Crystal & Symmetry & Case & Method & Remark & Result \\
\hline
F1 O1 Tb1 & P4/nmm & - & MACE-MPA-0 (machine-learned potential) & - & volume 12 Å³/atom \\
Rb2HfBr6 & I4/m & - & DFT (LDA) & - & mean electronic relative permittivity 3.573; long-wavelength refractive index (mean over directions) 1.890; birefringence (extraordinary less ordinary index) -0.002 \\
B1 Ga1 P4 Sb2 & Pm & - & DFT (r2SCAN) & doubtful & mean electron effective mass 0.34 m_e \\
Ac1 Lu1 Te3 & Cmcm & - & MACE-MPA-0 (machine-learned potential) & without LO-TO splitting & highest zone-center phonon frequency 142 cm-1 \\
Zr5Ga & Cmmm & - & DFT (r2SCAN) & - & formation energy -0.2 eV/atom \\
PtSiS & Pca21 & - & AM05 & - & volume 16 Å³/atom \\
As1 Rb1 S2 & Cc & +1% biaxial strain in the (010) plane & DFT (r2SCAN) & - & lowest optical phonon at the zone centre (negative if imaginary) 31.02 cm⁻¹; mean electronic relative permittivity 3.910; long-wavelength refractive index (mean over directions) 1.977 \\
LaSeF & P63mc & - & DFT-PBEsol & - & bulk modulus 65 GPa \\
LaNiIn2Si & Imm2 & on the lattice of LaPdIn2Si & hybrid DFT (HSE06) & without LO-TO splitting & highest zone-center phonon frequency 305 cm-1 \\
O8 Sr6 Zr1 & Fm-3m & - & DFT (r2SCAN) & - & lattice constant a 10.14 Å; density 4.738 g/cm³; mean distance to the nearest neighbour 2.352 Å; mean distance from Sr to its 6 nearest neighbours 2.557 Å \\
Cu1 Ga1 S1 Te1 & I2$_1$2$_1$2$_1$ & - & DFT (r2SCAN) & - & density 5.348 g/cm³; mean distance to the nearest neighbour 2.397 Å; lattice constant a 5.654 Å; lattice constant b 5.713 Å; lattice constant c 11.26 Å; mean distance from the Cu site to its 4 nearest neighbours 2.450 Å \\
As1 B1 N4 Si1 & R3 & - & MS0 & - & hole mass (harmonic mean over directions) 1.321 m_e \\